Calculated properties

crystal & space group & system & theory & remark & result \\
\hline
RuCo2NiAl4 & P4/mmm & Mn substituting for Ru, 1 in 4 & GGA-PBEsol & - & energy of substitution 0.92 eV \\
cubic CrSc₂H₆ & Fm-3m, #225 & (111) slab, 11.2 Å slab & GGA-PBEsol & - & ionisation energy 3.08 eV \\
triclinic Au₃Te₆BrCl₂ & P1, #1 & - & r²SCAN+D3(BJ) & - & computed band gap Eg 0.00 eV \\
orthorhombic Co₆MoTi & Pmm2, #25 & - & r²SCAN & doubtful & magnetic moment per atom 0.87 μB/atom \\
Sr2Zn7Al & C222 & Ca substituting for Sr, 1 in 6 & r²SCAN & - & DOS near EF (about ±0.4 eV) 0.434 states/eV per atom \\
RhCo3Pt2 & P-3m1 & (10-10) surface, 4.6 Å film & SOGGA & - & DOS near EF (about ±0.2 eV) 1.338 states/eV per atom; spin polarization ratio near the Fermi energy -56.72 %; largest atomic spin magnetic moment 2.029 μ_B \\
tetragonal CuBa₂HgO₄ & P4/mmm, #123 & gold-on-copper substitution, substitution level 1/4 & vdW-DF-cx & - & DOS near EF (about ±0.4 eV) 0.089 states/eV per atom \\
SiBiTe₃ & - & neutral silicon-on-bismuth antisite in a sheet, 30-atom supercell & r²SCAN+D4 & doubtful & net spin magnetization integrated over the cell 0.500 μ_B; largest atomic spin magnetic moment 0.100 μ_B \\